Crystal  Case  Theory  Remark  lg(r_net / s⁻¹) per site, competing pathways excluded, T = 150 °C  lg(r_net / s⁻¹) per site, competing pathways excluded, T = 250 °C  lg(r_net / s⁻¹) per site, competing pathways excluded, T = 350 °C
a-HfO2 (6.7 OH/nm²)  reaction O-H* + InMe3 → O-InMe2* + CH4 (InMe3 = trimethylindium) at a full inhibitor layer of butanethiol (bound by BuSH + OH* → C4H9S* + H2O; 3.3 per nm²), 1.19 nm² supercell, gas pressure 10 Pa  transition-state theory on rev-vdW-DF2//r2SCAN+rVV10  not checked against measurements; one patch of a glass that a learned potential made; with estimated vibrations  0.1  -0.3  -0.5